DFT results

Task: estimate the harmonic transition-state theory on optB88-vdW//rev-vdW-DF2 result for the reaction Al(CH3)3* → Al(CH3)2* + CH3* on Al/Ni-terminated NiAl(110) precovered with 3.2 CH2CHCH2 per nm² (0.94 nm² cell) (remark: the same calculation in rev-vdW-DF2 missed its lab check on clean surfaces' barriers; the saddle has no imaginary mode on a rigid slab; may be too fast, as any rise to the separated fragments isn't counted).
Answer: log10 of the forward rate constant in s⁻¹ at 200 °C 7.2, log10 of the forward rate constant in s⁻¹ at 300 °C 7.9, log10 of the forward rate constant in s⁻¹ at 400 °C 8.4 and log10 of the reactive sticking coefficient at 300 °C, neglecting site blocking by the layer -5.2

Task: estimate the rev-vdW-DF2//r²SCAN+rVV10 result for the removal of one surface atom as CuBr2(g) on initially bare Cu(110), after adsorbing 8.4 Br per nm² (0.72 nm² cell) (remark: not checked against measurements; an upper bound).
Answer: lowest removal energy found among the sites, with any ligands supplied by the surface 2.85 eV

Task: estimate the DFT-LDA result for tetragonal (P42/nmc) Hf$_{0.5}$Zr$_{0.5}$O$_{2}$ doped with 12.5 at.% Te (cation basis) (stress-free, one quasi-random Hf14Zr14Te4O64 cell) (remark: the same calculation in r2SCAN+rVV10 missed its lab check; the tetragonal cell is distorted, and is tetragonal only on average; the cell is held, and may deform if free; functionals disagree widely).
Answer: mean static k value at fixed strain 38.9, smallest principal component of the clamped static dielectric tensor 29.1, middle principal static relative permittivity at fixed strain 40.8 and highest principal component of the static clamped-strain permittivity 46.9

Q: What does PBE0-D3(BJ)//ωB97X-D3(BJ) give for the gas-phase reaction e + SbOCl$_{2}$ → SbCl$_{2}$ + O⁺ + 2e (remark: not checked against measurements)?
A: The E$_{th}$ (thermochemical, 0 K) is 16.76 eV.

Q: What does HSE06 on r²SCAN geometries give for an O atom (bonded to 3 In and 1 Zn at 2.13 to 2.20 Å) in amorphous InGaZnO4 (cooled at 3 K/ps) (defect-free, quenched sample 5) (remark: such values missed their lab check; a learned potential made the glass)?
A: The NQCC C_Q for ¹⁷O is -3.03 MHz.

Task: estimate the harmonic transition-state theory on optB88-vdW//rev-vdW-DF2 result for the reaction cyclo[C(CH2CH3)CH2CH2CHCH]* → EtCpH* + H* on Si-terminated CoSi2(111) (EtCpH: 1-ethylcyclopentadiene) (remark: the same calculation in rev-vdW-DF2 missed its lab check on barriers).
Answer: log10 of the forward rate constant in s⁻¹ at 200 °C 4.4, log10 of the forward rate constant in s⁻¹ at 300 °C 5.9, log10 of the forward rate constant in s⁻¹ at 400 °C 6.9 and log₁₀(k_−1/s⁻¹), reverse step, per site with θ = 1 for each reacting adsorbate, T = 300 °C 9.2

Q: What does B2GP-PLYP-D3(BJ)//ωB97X-D3(BJ) give for the gas-phase dissociative ionization e⁻ + HNCO → HNC⁺ + O + 2 e⁻ (parent molecule: isocyanic acid) (remark: this method's mean absolute error is over its lab check's limit)?
A: The E$_{th}$ (thermochemical, 0 K) is 17.81 eV.

Q: What does DFT (r2SCAN) give for an O vacancy with added 2 H near the interface of amorphous SiO2 on amorphous InGaZnO4 (model 2) (0.5 Å into the amorphous InGaZnO4 from interface 1) (remark: one site in one model; one charge is only metastable; the glass itself may hold the carrier; includes a wider rearrangement of the stack; the same calculation in HSE06 missed its lab check)?
A: The Fermi level above the amorphous InGaZnO$_{4}$ VBM at which charge states +2 and 0 have equal formation energy is 2.11 eV.

Task: estimate the RPBE//rev-vdW-DF2 result for adsorbed CH$_{3}$N(C)CHCN(C)CH$_{3}$ on Co(0001) (remark: the same calculation in rev-vdW-DF2 missed its lab check).
Answer: formation energy relative to CH$_{4}$(g), NH$_{3}$(g) and H$_{2}$(g) 10.09 eV

Task: estimate the scalar-relativistic r²SCAN result for a neutral S atom interacting with a neutral Nb atom in vacuum (lowest electronic state found, spin-unrestricted).
Answer: net number of unpaired electrons at 0.5 Å 1, net number of unpaired electrons at 0.6 Å 1, net number of unpaired electrons at 0.7 Å 1, net number of unpaired electrons at 0.8 Å 1, net number of unpaired electrons at 0.9 Å 1 and net number of unpaired electrons at 1 Å 1

Task: estimate the r²SCAN+rVV10 result for the reaction Si-H + HF → Si-F + H2 of one molecule with one Si-H bond in hydrogenated amorphous silicon carbonitride (SiCN:H) with 39% H (modelled as Si36N22C28H54) (at one 1.49 Å bond picked as typical, with the attacked Si bonded to 1 H and 3 C, and the leaving H to 1 Si) (remark: this method missed its lab check on reaction energies; the glass is a bond-switching model).
Answer: change in Gibbs free energy for reaction plus byproduct release to the gas at 1 bar per gaseous species and 25 °C -1.54 eV, change in Gibbs free energy for reaction plus byproduct release to the gas at 1 bar per gaseous species and 400 °C -1.46 eV and change in Gibbs free energy for reaction plus byproduct release to the gas at 1 bar per gaseous species and 900 °C -1.39 eV

Task: estimate the r²SCAN+rVV10 result for the reaction Ga(CH3)3(g) → Ga(CH3)2* + CH3* (dissociative adsorption) at two bonded surface atoms (bare Si and bare Si) on otherwise H-covered Si(110) (1.25 nm² cell) (remark: the saddle may be that of another motion).
Answer: difference in zero-point energy between the transition state and the adsorbed state -0.02 eV and ZPE correction to the transition state energy, referenced to the separated reactants -0.01 eV

Task: estimate the r²SCAN ΔSCF on r²SCAN+rVV10 geometries result for a Cl atom (bonded to Al, and to Si of the surface) of intact adsorbed AlCl3 on clean NiSi(010) surface (indexed in Pnma with b as the shortest axis) (coverage 0.89 per nm²) (remark: not checked against measurements; the thin slab distorts; the surface is metastable, as it has a lower form).
Answer: Cl 2p3/2 binding energy shift relative to Cl bonded to Al in gas-phase AlCl$_{3}$ (work function of the adsorbate-free surface added) -2.19 eV, initial-state contribution to the Cl 2p3/2 core-level shift relative to Cl bonded to Al in gas-phase AlCl$_{3}$, with the work function of the adsorbate-free surface added 0.70 eV and core-hole screening part of the Cl 2p3/2 CLS relative to Cl bonded to Al in an isolated AlCl$_{3}$ molecule, with the pre-adsorption surface work function added to the binding energy -2.89 eV

Q: What does HSE06 on r²SCAN geometries give for a Ga atom (bonded to 5 O; 2.56 Å from the defect) at interstitial H (charge +1; as a hydroxyl; nearest metals Ga at 2.4 Å, In at 2.4 Å, Ga at 2.6 Å, Ga at 2.6 Å and In at 2.8 Å) in amorphous ternary oxide containing indium and gallium in a mole ratio of 2 to 1 (remark: such values missed their lab check; a learned potential made the glass; includes a lasting rearrangement of the glass)?
A: The ⁷¹Ga quadrupolar coupling constant C_Q is -18.0 MHz.

Q: What does harmonic transition-state theory on optB88-vdW//rev-vdW-DF2 give for the surface reaction cyclo[CCH(O)CH$_{2}$CH$_{2}$CHCH](ads) → cyclo[CCH(O)CH$_{2}$CHCHCH](ads) + H(ads) on Ru(10$\bar{1}$1) (remark: the same calculation in rev-vdW-DF2 missed its lab check on barriers)?
A: The log10 of the forward rate constant in s⁻¹ at 200 °C is 10.4, the log10 of the forward rate constant in s⁻¹ at 300 °C is 10.9, the log10 of the forward rate constant in s⁻¹ at 400 °C is 11.3 and the log₁₀(k_−1/s⁻¹), reverse step, per site with θ = 1 for each reacting adsorbate, T = 300 °C is 6.5.

Q: What does RPBE give for tungsten at the coincidence-site-lattice interface between ruthenium (0001) and titanium (0001) (one solute atom per 1.01 nm², matched at 16:13 surface cells, rotated by 13.9°, Ti strained by 2.2% and 2.2%) (remark: not checked against measurements; an idealized interface, with no sites tried inside the Ti)?
A: The E$_{seg}$ at the most favorable segregation site, relative to a substitutional site in bulk Ru (negative if bound) is -0.11 eV.